We ran DFT-r2SCAN on an O atom (bonded to 1 Ga and 2 Zn; to 2 Ga and 2 Zn without the defect; 3.96 Å from the defect) at interstitial H (charge -1; as H on metal; nearest metals Zn at 1.7 Å, Zn at 1.8 Å, In at 2.2 Å, Zn at 2.5 Å and In at 3.2 Å) in amorphous InGaZnO4 (remark: such values missed their lab check; a learned potential made the glass; usually not the lowest form at this charge) and found that its ¹⁷O quadrupolar coupling constant C_Q is -3.44 MHz and its asymmetry parameter η of the electric field gradient tensor is 0.75.
When an O atom (bonded to 4 Ga; 3.22 Å from the defect) at interstitial H (charge -1; as a hydroxyl; nearest metals Ga at 2.6 Å, Ga at 2.6 Å, Ga at 2.8 Å, Ga at 2.9 Å and Ga at 3.1 Å) in amorphous Ga2O3 is calculated with HSE06 on r2SCAN geometries (remark: such values missed their lab check; a learned potential made the glass; metals trap two of the electrons, and in HSE06 such forms are almost never as stable as charge +1; includes a lasting rearrangement of the glass), the ¹⁷O quadrupolar coupling constant C_Q is -3.75 MHz.
We ran HSE06 on r2SCAN geometries on an O atom (bonded to 2 In and 2 Ga at 1.85 to 2.34 Å) in amorphous InGaO_x (In/Ga = 1/1) (defect-free, quenched sample 2) (remark: such values missed their lab check; a learned potential made the glass) and found that its ¹⁷O quadrupolar coupling constant C_Q is 4.19 MHz.
When an O atom (bonded to 2 In and 1 Zn; to 1 In and 3 Zn without the defect; 2.88 Å from the defect) at interstitial H (charge -1; as H on metal; nearest metals Zn at 1.6 Å, Zn at 1.7 Å, In at 2.7 Å, In at 3.4 Å and Ga at 3.6 Å) in amorphous In-Ga-Zn oxide (In:Ga:Zn = 5:1:6) is calculated with HSE06 on r2SCAN geometries (remark: such values missed their lab check; a learned potential made the glass; usually not the lowest form at this charge; includes a lasting rearrangement of the glass), the ¹⁷O quadrupolar coupling constant C_Q is 4.06 MHz.
We ran LAK on r2SCAN geometries on an O atom (bonded to 3 In and 1 Ga; 2.72 Å from the defect) at an O vacancy (charge 0; the missing O was bonded to 1 In and 2 Ga; nearest metals Ga at 1.6 Å, Ga at 1.6 Å, In at 2.1 Å, Zn at 3.2 Å and In at 3.2 Å) in a-In–Ga–Zn–O with cation ratio In:Ga:Zn = 2:1:1 (remark: such values missed their lab check; a learned potential made the glass) and found that its ¹⁷O quadrupolar coupling constant C_Q is -2.33 MHz.
When an O atom (bonded to 2 Ga and 1 Zn; 2.34 Å from the defect) at an O vacancy holding one H (charge -1; as H on metal; the missing O was bonded to 3 Ga; nearest metals Ga at 1.9 Å, Ga at 1.9 Å, Ga at 2.3 Å, Zn at 3.2 Å and Ga at 3.3 Å) in amorphous GaZnO_x (Ga/Zn = 2/1) is calculated with LAK on r2SCAN geometries (remark: such values missed their lab check; a learned potential made the glass; metals trap two of the electrons, and in HSE06 such forms are almost never as stable as charge +1; the sign means little, as η is near 1), the ¹⁷O quadrupolar coupling constant C_Q is 3.76 MHz.
When an O atom (bonded to 2 In and 1 Zn; 3.72 Å from the defect) at an O vacancy holding two H (charge 0; as two H on metals; the missing O was bonded to 3 In; nearest metals In at 1.9 Å, In at 2.2 Å, In at 2.3 Å, Zn at 2.9 Å and Zn at 3.2 Å) in a-In–Ga–Zn–O with cation ratio In:Ga:Zn = 4:2:3 is calculated with HSE06 on r2SCAN geometries (remark: such values missed their lab check; a learned potential made the glass), the ¹⁷O quadrupolar coupling constant C_Q is 5.05 MHz.
When an O atom (bonded to 2 In, 1 Ga and 1 Zn; 3.58 Å from the defect) at an O vacancy holding one H (charge +1; as H on metal; the missing O was bonded to 2 In, 1 Ga and 1 Zn; nearest metals In at 2.1 Å, Zn at 2.2 Å, In at 2.2 Å, Ga at 2.4 Å and In at 3.6 Å) in a-In–Ga–Zn–O with cation ratio In:Ga:Zn = 10:1:1 is calculated with HSE06 on r2SCAN geometries (remark: such values missed their lab check; a learned potential made the glass), the ¹⁷O quadrupolar coupling constant C_Q is 3.13 MHz.